Calculated properties

- the aqueous cleavage of the W-O bond of WO2(OH)-OWO2OH (a cluster model of WO3) by water (helped by NH3), 3 further explicit waters, etchant at 1 mol/L, hydrolysis: LC-ωPBE-D3(BJ)/SMD//B3LYP-D4 (remark: this method missed its lab check; the change with temperature is unreliable; the metal has fewer neighbors than in many solids, so may react far more easily than its film; the metal may hold too few waters; ωB97M-V's barriers on metals are below measured ones; forms with a further bridge, which can be much lower, were left out) log10 of the pseudo-first-order Eyring rate constant per bond in s⁻¹ at 80 °C and 1 mol/L etchant 5.1
- a-InGaZnO (In:Ga:Zn = 1:1:2), Zn atom (bonded to 4 O; to 5 O without the defect; 2.35 Å from the defect) at an O vacancy (charge 0; the missing O was bonded to 1 In, 1 Ga and 2 Zn; nearest metals Ga at 1.7 Å, Zn at 1.7 Å, In at 1.8 Å, Zn at 2.3 Å and In at 3.4 Å): r2SCAN (remark: such values missed their lab check; a learned potential made the glass) zinc-67 quadrupolar coupling C_Q 28.1 MHz, EFG asymmetry parameter η 0.37
- amorphous HfO2 film surface with an areal OH density of 6.7/nm², reaction [C6H6N]* + HfCp2Cl2 → Cl* + [C6H6N]Hf(C5H5)2Cl (HfCp2Cl2 = dichlorobis(cyclopentadienyl)hafnium) at a full inhibitor layer of aniline (bound by aniline + OH* → C6H6N* + H2O; 4.2 per nm²), 1.19 nm² cell, gas at 10 Pa: transition-state theory on ωB97M-V//r2SCAN+rVV10 (remark: not checked against measurements; one patch of a glass that a learned potential made; with estimated vibrations) log10 of the net rate per site in s⁻¹ at 150 °C, ignoring competing reactions -12.6, log10 of the net rate per site in s⁻¹ at 250 °C, ignoring competing reactions -10.3, log10 of the net rate per site in s⁻¹ at 350 °C, ignoring competing reactions -8.7
- wurtzite AlN (P63mc), B on Al's site next to Si on Al's site, charge +1, atom: Si with 4 N at 1.72 to 1.79 Å, part of the defect: HSE06 ΔSCF on r2SCAN geometries (remark: such values missed their lab check; the frozen core may make Si's shifts 10 to 20% too large) ΔE_B(Si 2p) relative to Si_Al (q = +1) -0.50 eV
- α-Al2O3 (R-3c), Mg on Al's site next to interstitial H, in its lowest form at each charge: r2SCAN (remark: not checked against measurements) algebraically smallest eigenvalue of P_ij, the elastic dipole tensor, in the 0 charge state (positive if the crystal expands) 5.9 eV, P_2 (q = 0), elastic dipole tensor eigenvalue with P_1 ≤ P_2 ≤ P_3 (positive for expansion) 11.5 eV, elastic dipole tensor, max. principal value (q = 0, > 0 for expansion) 12.5 eV
- oxygen vacancy (V_O) in amorphous indium gallium zinc oxide with In:Ga:Zn = 1:4:1, 174-atom sample no. 6: HSE06 (relaxed in HSE06) (remark: a learned potential made the glass; not checked against measurements; the highest saddle's energy is only estimated) percolation threshold energy for long-range hopping above the most stable site, charge state +2 1.70 eV
- the aqueous oxidation of the Ge-H bond of Ge(GeH3)2F-H (a cluster model of germanium) by H2O2, 3 further explicit waters, etchant at 1 mol/L, multistep oxidation: ωB97M-V/C-PCM//B3LYP-D4 (remark: this method missed its lab check; the change with temperature is unreliable; probably too high, as this functional overestimates saddles with a long O-O bond; ωB97M-V's barriers for Ge and SiGe are far above those from measured etch rates) log10 of the pseudo-first-order Eyring rate constant per bond in s⁻¹ at 80 °C and 1 mol/L etchant -11.3
- BCl3 adsorbed on Mo(110), with half a layer of O in threefold hollows (2×1), coverage 0.89 per nm², intact: r2SCAN+rVV10 (remark: at best metastable, as a reacted form is lower in r2SCAN+rVV10) d_min(Cl_ads···Mo_surf), nonbonded 3.37 Å, largest-magnitude change in B-Cl bond length on adsorption (signed) 0.026 Å
- C3H3N2⁻ binding to [Au(H2O)4]³⁺ in water (giving [Au(C3H4N2)(OH)(H2O)2]²⁺ + H2O), ligand, in any protonation state: imidazole: DLPNO-CCSD(T)/CBS//B3LYP-D4 plus ωB97M-V/SMD solvation with no outer waters (remark: the same calculation in ωB97M-V/SMD missed its lab check; the method's mean absolute error on like measurements is 9.5 log units) decadic logarithm of the complexation constant at 25 °C 57.8
- gas-phase dissociation Si(iPr)Cl2⁺ → Si(iPr)Cl + Cl⁺: ωB97M-V//ωB97X-D3(BJ) (remark: not checked against measurements) E_diss at 0 K 9.33 eV
- Al substituting for Ru at the Σ5 (310)[001] symmetric tilt grain boundary in CsCl-type RuAl, one antisite atom per 0.84 nm²: PBEsol (remark: not checked against measurements) Rice-Wang strengthening energy per antisite atom (positive = strengthening, negative = embrittling), antisite atom at its most stable site on either fracture surface -1.12 eV
- shorted metal-ferroelectric-metal structure of Pca2_1 Hf0.5Zr0.5O2(001) with W(110) as top and bottom electrodes, 8 cation planes thick, ordered alloy, bcc W strained to fit the film, abrupt single-domain model, polarization counted from cubic fluorite, with 1/2 O added for each outermost cation at its top interface, polarized away from the top interface: PBEsol with a finer k-mesh on r2SCAN+rVV10 geometries (remark: not checked against measurements; includes any change in the interface's reconstruction) energy of the oxidized interface relative to the stoichiometric one (uncorrected, referenced to O2 at 0 K) -3.92 eV per O added
- gas-phase reaction Pb(OiPr)2 → Pb(OiPr) + OiPr: a collision-limit estimate on ωB97M(2)//PBE0-D3(BJ) (remark: not checked against measurements) log10 of the upper limit to the high-pressure-limit rate constant (s⁻¹) at 200 °C -12.3, log10 of the upper limit to the high-pressure-limit rate constant (s⁻¹) at 300 °C -6.7, log10 of the upper limit to the high-pressure-limit rate constant (s⁻¹) at 400 °C -2.7
- CH3C(C)NC on the Co/Si-terminated (100) surface of CoSi: r2SCAN+rVV10//rev-vdW-DF2 (remark: the same calculation in rev-vdW-DF2 missed its lab check; the slab's lower magnetic state isn't used) formation energy (gas-phase references: CH4, NH3, H2) 6.18 eV
- second transition state in the aqueous cleavage of the Ge-Ge bond of Ge(GeH3)3-GeH3 (a cluster model of germanium) by OH⁻, 3 further explicit waters, etchant at 1 mol/L, direct path with no adduct; at this point: H transfer: ωB97M-V/SMD//B3LYP-D4 intrinsic atomic orbital (IAO) charge on the Ge center 0.45 e, intrinsic atomic orbital (IAO) charge of the departing germanium -0.04 e
- an interstitial O2 molecule in amorphous InGaZnO4 of low density (5.53 g/cm³), at a site beside a void where it rests at charge 0 as a triplet O2 molecule, with O bonded to no metal, and O bonded to no metal, Fermi level at the conduction band minimum, against O2 gas: HISS (remark: a learned potential made the glass; not checked against measurements, and a related check on crystals missed; without dispersion; one site in one model) E_f (q = 0) 0.54 eV, E_f (q = -1) -0.53 eV